a-InGaZnO (In:Ga:Zn = 5:1:6), Zn atom (neighbours O at 1.95, 1.97, 1.97 and 2.06 Å; H at 1.91 Å; nearest metal Zn at 2.89 Å; 1.91 Å from the defect) at interstitial H (charge 0; as H on metal; nearest metals Zn at 1.8 Å, Zn at 1.9 Å, In at 2.1 Å, Zn at 2.1 Å and In at 3.2 Å) | LAK on r2SCAN geometries (remark: a learned potential made the glass; the structure isn't a minimum in HSE06; this form is never the stable one in HSE06) | s-orbital spin population in the atom's PAW sphere: -0.005 electrons | spin-up minus spin-down p occupancy of the atom's PAW sphere: -0.006 electrons | local d spin magnetization in the PAW sphere: 0.036 electrons
a-HfO2/a-InGaZnO4 stack, Hf atom (bonded to 6 O at 1.98 to 2.43 Å and 1 F at 2.29 Å; bonded to the added F; 2.2 Å into the amorphous HfO2 from the interface) at an O vacancy with added 2 F (charge 0; 0.8 Å into the amorphous HfO2 from the interface) in a stack | HSE06 ΔSCF (remark: atoms' shifts narrowly missed their lab check; one small model of the interface; includes a wider rearrangement of the stack; atoms move off their sites; the frozen core made Hf's shifts 21% too large in test molecules) | change in the same atom's Hf 4f binding energy on introducing the defect: -0.14 eV
bixbyite yttrium oxide, (F_O + V_Y) complex, charge -2, on the Y site with 6 O at 2.28 Å, atom: Y with 5 O at 2.12 to 2.36 Å and 1 F at 2.40 Å, 2.4 Å from the defect | DFT-r2SCAN | net Bader charge on Y in the ground state: 2.19 e | defect-induced change in the Bader charge on yttrium: -0.01 e
elementary step Al(CH3)3* + CuI* → Al(CH3)3I* + Cu* on Al-terminated θ-CuAl2(001) | r2SCAN+rVV10//rev-vdW-DF2 (remark: the same calculation in rev-vdW-DF2 missed its lab check; only an estimate, as no saddle converged; further bonds break past the saddle) | activation barrier from reactants adsorbed at infinite separation: 0.84 eV
clean (110)-oriented molybdenum surface, recoil ejection of Mo from the surface, kick along the outward normal to the Mo atom, which has 10 Mo-Mo bonds to the surface and is outermost, 0.84 nm² cell at 0 K | DFT-r2SCAN (remark: this method missed its lab check on differences between elements' cohesive energies) | energy cost of removing a neutral molybdenum atom with all atomic positions fixed: 7.36 eV
the reaction MoF6* + H* → MoF5* + HF* on Mo/N-terminated β-Mo2N(001) | optB88-vdW//rev-vdW-DF2 (remark: this method puts whole depositions too far uphill) | surface reaction energy ΔE, each adsorbate in its own cell: -0.75 eV
neutral Fe atom interacting with a neutral Mo atom in vacuum, lowest-energy electronic solution found, head-on encounter, energy as E_CM | scalar-relativistic LDA (remark: not checked against measurements) | minimum interatomic separation R_min in a collision at 1 eV: 1.466 angstrom | minimum interatomic separation R_min in a collision at 3 eV: 1.425 angstrom | minimum interatomic separation R_min in a collision at 10 eV: 1.330 angstrom | minimum interatomic separation R_min in a collision at 30 eV: 1.189 angstrom | minimum interatomic separation R_min in a collision at 100 eV: 0.987 angstrom | minimum interatomic separation R_min in a collision at 300 eV: 0.792 angstrom
non-crystalline InGaZnO4, O atom (bonded to 1 Ga and 3 Zn; 2.73 Å from the defect) at an O vacancy (charge 0; the missing O was bonded to 1 In, 1 Ga and 1 Zn; nearest metals In at 1.4 Å, Ga at 1.6 Å, Zn at 2.3 Å, Zn at 2.8 Å and Zn at 3.0 Å) | DFT-r2SCAN (remark: such values missed their lab check; a learned potential made the glass; the sign means little, as η is near 1) | ¹⁷O quadrupolar coupling constant C_Q: -2.41 MHz | quadrupolar asymmetry parameter η_Q: 0.95
monoclinic gallium oxide, Cr_Ga center, Ga site with 4 O ligands, mean bond length 1.84 Å, net spin moment 1 μB when the charge is +2 and 2 μB when it is +1, metastable geometry at charge +1 | HSE06 + one-dimensional multiphonon theory (remark: other routes probably dominate; such values missed their lab check badly, and real capture can be far faster) | direct multiphonon electron capture cross-section at 300 K, charge state +2: 5.3e-24 cm² | direct multiphonon electron capture cross-section at 150 K, charge state +2: 1.2e-24 cm² | direct multiphonon electron capture cross-section at 450 K, charge state +2: 4.1e-23 cm² | electron trapping coefficient at 300 K via direct multiphonon emission, trap charge state +2 prior to capture: 1.2e-16 cm³/s | thermal activation energy of σ_n near 300 K, electron capture at q = +2: 0.11 eV
a free-standing (101) film of 12 cation layers cut from polar orthorhombic (Pca21) ZrO2, polar axis c, with 1 × (F⁻ added on the positive face and O replaced by F on the negative face) per 37 Å² cell | r2SCAN+rVV10 (remark: not checked against measurements; rough, as the bare film leaves this phase) | reaction energy per pair of surface charges added to the bare film, consuming HF and releasing H2O (negative = favorable): -4.041 eV
amorphous SiO2 with 4.1 OH per nm², reaction O-[C3H9Si]* + MoCl5 → O-MoCl4* + [C3H9Si]Cl at a full inhibitor layer of (dimethylamino)trimethylsilane (bound by SiMe3(NMe2) + H* → SiC3H9* + C2H7N; 2.8 per nm²), less one molecule per cell,, 1.45 nm² cell | HSE06-D3(BJ)//r2SCAN+rVV10 (remark: not checked against measurements; an unconfirmed saddle; one patch of a glass that a learned potential made; the slab has a lower form) | ΔE_TS (vs. separated reactants): 1.17 eV | reaction barrier from the adsorbed state: 1.98 eV
silicon (Si), Cd_i center, charge +1, spin 1/2, about Td symmetry, nucleus: Si with 4 Si at 2.35 to 2.36 Å, 4.72 Å from the atom with the most spin, mean of 4 alike | DFT-HSE06 (remark: this charge is never the stable one; probably depends on the cell's size; the isotropic part lacks core polarization) | isotropic hyperfine interaction with the ²⁹Si nucleus: -17.7 MHz | axial spin-dipolar term b of the ²⁹Si A-tensor (A∥ = a_iso + 2b): -0.29 MHz
SiH2Br* dissociation to SiH2* + Br* over the hexagonal MoSi2(10-11) surface with Si termination | rev-vdW-DF2 (remark: this method missed its lab check) | activation energy from the adsorbed reactant: 0.03 eV
wurtzite-type AlN, (0001) film, biaxial strain ε = -1%, lowest-lying unconstrained +P to −P path found, 48 f.u. | DFT-r2SCAN (remark: not checked against measurements) | ferroelectric switching energy barrier: 97.4 meV per formula unit
the aqueous half-reaction [SnCl(OH)3(H2O)2] + 2 H⁺ + 2 e⁻ ⇌ [SnCl(OH)(H2O)2] + 2 H2O | ωB97M-V/C-PCM//B3LYP-D4 with no outer waters (remark: the same calculation in ωB97M-V/SMD missed its lab check) | standard reduction potential E° versus the standard hydrogen electrode: 0.33 V
GaAs (F-43m), S on As's site at the Ga core of the perfect 60° dislocation, Burgers vector 1/2⟨110⟩, line along ⟨110⟩, glide plane (111), core structure: glide set, with a 5/7 ring and a single period, one defect per 16.0 Å of line | dielectric-dependent r2SCAN hybrid on r2SCAN geometries (remark: the same calculation in r2SCAN missed its lab check in Si; includes the potential of a charged line, which depends on the cell) | E_b to the dislocation (q = +1, E_b > 0 attractive): 0.39 eV
solid Hf(C8H13O3)2(OiPr)2 (C8H13O3 has SMILES CC([O-])=CC(=O)OC(C)(C)C), C2/c phase, molecular solid, 2 formula units in each primitive cell | r2SCAN+rVV10//rev-vdW-DF2 (remark: the same calculation in rev-vdW-DF2 missed its lab check on differences between like compounds; melting and decomposition are ignored; a very soft mode may overstate the entropy and pressure) | log10 VP (Pa, 25 °C): -5.0 | log10 VP (Pa, 100 °C): -0.1 | log10 VP (Pa, 150 °C): 2.2 | log10 VP (Pa, 200 °C): 4.0 | subl. temp. (VP = 1 mmHg): 420 K
aqueous half-reaction [RuF(OH)4(H2O)]⁻ + e⁻ ⇌ [RuF(OH)4(H2O)]²⁻ | PBE0-D3(BJ)/SMD//B3LYP-D4 with 12 explicit outer waters (remark: the method's mean absolute error on like measurements is 0.19 V; a structure keeps a stray imaginary mode) | standard reduction potential E° versus the standard hydrogen electrode: -0.10 V
gas-phase dissociative electron attachment e⁻ + Ru(allyl)Cl(CO)2 → Ru(allyl)(CO)2⁻ + Cl | B2GP-PLYP-D3(BJ)//ωB97X-D3(BJ) (remark: not checked against measurements) | thermochemical reaction threshold ΔE(0 K): 0.97 eV
MoF6 adsorbed on Ru(0001), with a quarter layer of O in hcp hollows (2×2), coverage 0.99 per nm², intact | r2SCAN+rVV10 (remark: partly dissociated, with a bond stretched by over 18%) | d_min(F_ads-Ru_surf): 2.10 angstrom | d_min(Mo_ads-O_surf): 2.12 angstrom | largest change in molybdenum-fluorine bond length on adsorption: 0.347 angstrom
4H-SiC(0001), with one OH on each top Si atom, reaction O-H* + MoOCl4 → O-MoOCl3* + HCl, 0.98 nm² cell, gas at 10 Pa | transition-state theory on r2SCAN+rVV10 (remark: this method missed its lab check on sticking probabilities; a higher saddle may lie on the way; on the hexagonally stacked one of this polytype's two terraces) | log10 of the back-reaction rate constant in s⁻¹ at 250 °C: 9.8 | log10 of the reaction probability at 250 °C: -10.9
H-covered Si(001)-2×1, reaction SiH3CH3(g) + H* → SiH2CH3* + H2(g) (exchange with a surface group; the two bonds swap partners) at a surface Ge atom next to Ge, 2.36 nm² cell | HSE06-D3(BJ)//r2SCAN+rVV10 with a ωB97M-V cluster correction (remark: not checked against measurements) | reaction barrier with respect to the adsorbed initial state: 2.27 eV | transition state energy E_TS referenced to the non-interacting reactants: 1.95 eV | back-reaction barrier from the surface-bound products: 2.27 eV | overall activation energy (maximum energy increase from any state to any later state, including desorption): 2.27 eV
HfRe2 (P63/mmc), r2SCAN structure | LAK + Boltzmann transport with a constant mean free path (remark: the same calculation in r2SCAN missed its lab check) | ordinary low-field Hall coefficient R_H for B ∥ a at 295 K (negative for electrons): -1.01 ×10⁻¹⁰ m³/C | low-field ordinary Hall coefficient R_H at 295 K for B ∥ c: 3.82 ×10⁻¹⁰ m³/C | ordinary Hall effect (OHE) coefficient averaged over orientations at 295 K (weak field, negative for electrons): 0.597 ×10⁻¹⁰ m³/C
aqueous conversion of [Sc(C5H7O2)(H2O)5]²⁺ (capped trigonal prismatic, singlet, ligand bound by 2 carbonyl O) to [Sc(C5H7O2)(H2O)4]²⁺ (octahedral, singlet, ligand bound by 2 carbonyl O), balanced by liquid water; ligand, in any protonation state: acetylacetonate | ωB97M-V/SMD//B3LYP-D4 with no outer waters (remark: not checked against measurements) | standard Gibbs free energy change at 25 °C: -2.7 kJ mol⁻¹